First-principles data

When TiSiC2 (#156) ((0001)-plane biaxial strain: +1%) is calculated with r²SCAN, the lowest q = 0 optical phonon frequency ν_opt (minus sign if imaginary) is 74.97 cm⁻¹, the mean clamped-ion dielectric constant is 11.21 and the long-wavelength refractive index n∞ averaged over polarisation directions is 3.349.
We ran GGA-PBEsol on InAlN2 (P4/mmm) and found that its lowest q = 0 optical phonon frequency ν_opt (minus sign if imaginary) is -100.4 cm⁻¹.
When a sheet of Mo2SeS3 is calculated with GFN1-xTB (tight binding), the lowest q = 0 optical phonon frequency ν_opt (minus sign if imaginary) is 106.6 cm⁻¹.
We ran MACE-MPA-0 (machine-learned potential) on L12 MgAg3 (#221) ((001)-plane biaxial strain: +0.5%) and found that its lowest q = 0 optical phonon frequency ν_opt (minus sign if imaginary) is 89.56 cm⁻¹.
When Nb2TiVO8 (#8) is calculated with MACE-MPA-0 (machine-learned potential), the lowest q = 0 optical phonon frequency ν_opt (minus sign if imaginary) is -123.7 cm⁻¹.
When GeCS4 (#82) is calculated with MACE-MPA-0 (machine-learned potential), the lowest q = 0 optical phonon frequency ν_opt (minus sign if imaginary) is 100.4 cm⁻¹.
When NbAs (#109) is calculated with LDA, the lowest q = 0 optical phonon frequency ν_opt (minus sign if imaginary) is 150.6 cm⁻¹.
When NbC (#194) (lattice parameters set to NbN values) is calculated with GGA-PBEsol, the lowest q = 0 optical phonon frequency ν_opt (minus sign if imaginary) is -104.4 cm⁻¹.
When NbTiGeSi3 (#5) is calculated with PET-MAD-S 1.6 (machine-learned potential), the lowest q = 0 optical phonon frequency ν_opt (minus sign if imaginary) is 151.9 cm⁻¹.
We ran MACE-MPA-0 (machine-learned potential) on ZnSiCS (#156) (lattice parameters set to CdSiCS values) and found that its lowest q = 0 optical phonon frequency ν_opt (minus sign if imaginary) is 112.0 cm⁻¹.
We ran PET-MAD-S 1.6 (machine-learned potential) on ZrHfO4 (#115) and found that its lowest q = 0 optical phonon frequency ν_opt (minus sign if imaginary) is 64.04 cm⁻¹.
We ran r²SCAN+rVV10 on InGaS2 (#164) (lattice parameters set to InGaSe2 values) and found that its lowest q = 0 optical phonon frequency ν_opt (minus sign if imaginary) is 17.76 cm⁻¹.
When CoCu (P-6m2) is calculated with GGA-PBE, the lowest q = 0 optical phonon frequency ν_opt (minus sign if imaginary) is 114.4 cm⁻¹.
We ran MACE-MPA-0+D3(BJ) (machine-learned potential) on Al2SeS (P-6m2) and found that its lowest q = 0 optical phonon frequency ν_opt (minus sign if imaginary) is 32.34 cm⁻¹.
When HfTaSi2 (#47) is calculated with MACE-MPA-0 (machine-learned potential), the lowest q = 0 optical phonon frequency ν_opt (minus sign if imaginary) is -92.29 cm⁻¹.
When Ag2S (#224) is calculated with r²SCAN, the lowest q = 0 optical phonon frequency ν_opt (minus sign if imaginary) is 11.33 cm⁻¹.